- ordered Ta0.5Nb0.5N [#156]: optB88-vdW density of states within about 0.4 eV of the Fermi level 0.200 states/eV per atom
- TiCl2 [#160], sheet, 1-layer: rVV10 mean electron effective mass 1.96 electron masses
- Ca2Rh3P [#166], neutral vacant phosphorus site, 24-atom simulation cell, with respect to the elemental phases: GGA-PBEsol formation energy 4.1 eV
- Hf2Zr3Sb3 [#193], neutral interstitial hydrogen atom, 32-atom simulation cell, with respect to the elemental phases: OFR2 (remark: doubtful: it includes the strain energy of another functional's geometry) formation energy -1.0 eV
- V3Ru4Ni (100) surface [#139], 8.4 Å thick layer: r2SCAN meta-GGA surface energy 2.8 J/m²
- Sr2TiAlO6 [#225], strontium-site yttrium, 1-in-8 replacement: BLYP density of states within about 0.4 eV of the Fermi level 0.389 states/eV per atom
- SrPdAl3, (100) film, thickness ~13 Å, Ga replacing the outermost Al atoms: mBEEF work function 3.9 eV
- Zr3GaN2 [#194], nitrogen-site carbon, 1-in-12 replacement: r2SCAN meta-GGA substitution energy 1.6 eV